## Ti₃W₂C₅ (R3̄m)
r2SCAN results
shear modulus: 227 GPa
Young's modulus: 551 GPa

## LaCuBi₂ (P4/nmm)
r2SCAN results
shear modulus: 24 GPa
Young's modulus: 65 GPa